Simulation summary

Crystal, Symmetry, System, Method, Remark, Theoretical bandgap energy [eV], experimental value
CsHF, C2/m, at 4.5 GPa, r2SCAN meta-GGA, -, 6.15, -
monoclinic MgHg₄SSeTe₃, Cm, -, HSE06 hybrid DFT, -, 0.22, -
corundum-type In₂S₃, -, "+1% biaxial strain in the (10-10) plane, other dimensions held", DFT (PBEsol), -, 0.30, "unstrained In2S3 (β, I41/amd): band gap 2.1 eV (indirect)"
trigonal GaAl₃N₃Sb, P3m1, -, r2SCAN+rVV10, -, 0.00, -
orthorhombic CaYZn₂Ga₄, Amm2, -, r2SCAN+SOC, -, 0.00, -
monoclinic Ti₂Pd₃, C2/m, -, HSE06 hybrid DFT, doubtful: it relaxed to a cell whose proportions differ from the given one's by over 8%, 0.00, -
hexagonal V₄InC₂Sb, P6̄m2, -, HISS+SOC, -, 0.00, -
monoclinic NaLi₂V₃O₆, Cm, on the lattice of NaLi2Nb3O6, Hartree-Fock, "doubtful: the cells may be in different spin or electronic states, so their differences needn't come from the stated change", 11.83, -
chalcopyrite CuBSe₂, -, -, HSE06 hybrid DFT, -, 2.40, -
Mg3Cu2In, P4/mmm, -, r2SCAN meta-GGA, -, 0.00, -
trigonal Zr₂SnPtSe₈, P3m1, +3% biaxial strain in the (0001) plane, HSE06+D3(BJ), -, 0.21, -
orthorhombic Na₄BrCl₃, Amm2, on the lattice of Ag4BrCl3, HSE06 hybrid DFT, -, 5.83, -
tetragonal MgGeP₂, P4̄m2, -, HSE03, -, 0.88, "MgGeP2 (sphalerite, F-43m): band gap 2.0 eV"
triclinic LiInSnTe₃Se, P1, -, HSE06 hybrid DFT, -, 1.86, -
W3Se4Te2, P-3m1, -, N12-SX, -, 0.00, -
Zr2PtPd, Cmmm, -, r2SCAN meta-GGA, -, 0.00, -
Ag2HgGeS2Te2, C2, -3% uniaxial strain along [010], HSE06 hybrid DFT, -, 0.74, -
CsPdO6Br, P312, on the lattice of CsPdO6I, DD-RSH-CAM, -, 4.43, -
VRu3O8, Immm, -, HSE06 hybrid DFT, -, 0.00, -
InAl4P4As, R3m, -1% uniaxial strain along [1-100], DD-RSH-CAM+SOC, -, 1.88, -
rhombohedral Ir₄P₄Te₃S, R3, -1.5% biaxial strain in the (0001) plane, HSE06 hybrid DFT, -, 1.50, -
trigonal Mg₂Y₂LuIn, P3̄m1, -1.5% biaxial strain in the (0001) plane, rev-vdW-DF2, -, 0.00, -
gahnite (ZnAl₂O₄), -, -, r2SCAN+D4, -, 4.83, -
monoclinic Cr₄Se₅S₃, Cm, -, r2SCAN+rVV10, "doubtful: a missing or small moment may come from starting with too little spin, or none", 0.44, -